Computed values

| compound | case | method | remark | E<sub>B</sub>(Ti 2p3/2) (E<sub>F</sub> = 0, calibrated to one experimental line) [eV] |
|---|---|---|---|---|
| bare TiN(100) | surface Ti atom (bonded to 5 N, and to Cl of the adsorbate; 0.1 Å above the adsorbate-free surface's top heavy atom; one of 2 alike) beside the adsorbed product of the step TiCl3* → TiCl2* + Cl* (earlier: TiCl4 dissociates at its bond to Cl), coverage 0.86 per nm² | r2SCAN ΔSCF on r2SCAN+rVV10 geometries | its lab check passed, but had no case like this; its calibration, in a metal, may not carry over; the product may have lower forms | 455.32 |
| clean C54 TiSi<sub>2</sub>(001) surface | surface Ti atom (bonded to 8 Si, and to F of the adsorbate; 0.1 Å above the adsorbate-free surface's top heavy atom) beside reacted SiMe3F (split into C3H9Si (on Si and Ti) and F (on Ti)), coverage 0.64 per nm² | PBEsol ΔSCF on r2SCAN+rVV10 geometries | its lab check passed, but had no case like this; the thin slab distorts; the surface is metastable, as it has a lower form; its calibration, in a metal, may not carry over; other products may be lower | 454.44 |